Computed values

According to HSE06, C8H24Cl2CuN4O8 (space group P-1, no. 2) has a calculated energy gap of 3.6 eV.

According to HSE06, FeCdNa2Cl6 (space group P1, no. 1) has a calculated energy gap of 3.7 eV.

According to HSE06, SnScNaCl6 (space group P-31c, no. 163) has a calculated energy gap of 3.5 eV.

At the r2SCAN+rVV10 level, K2TlRhBr6 (space group R-3) shows a calculated energy gap of 1.5 eV.

At the HSE06 level, NpSrLi2Cl8 (space group P2/m, no. 10) shows a calculated energy gap of 3.4 eV.

According to HSE06, Li3TeI (space group P21/m, no. 11) has a calculated energy gap of 3.6 eV.

According to HSE06, NH4VO(PO4)·H2O (space group P21) has a calculated energy gap of 4.0 eV.

At the HSE06 level, CoSr2N2 (space group I4/mmm, no. 139) shows a calculated energy gap of 2.3 eV.